First-principles data

A sheet of Sb₂SeTe₂ (-0.8% biaxial strain in its plane) was studied in HSE06@PBE, where its calculated VBM–CBM gap equals 1.18 eV.

MoB (molybdenum monoboride) (space group Cmcm, #63) (on the lattice of NiB) was studied in DFT-PBEsol, where its density of states N(E) averaged over approximately EF ± 0.2 eV equals 0.329 states/eV per atom and its ⟨vF⟩ equals 7.538 10⁵ m/s.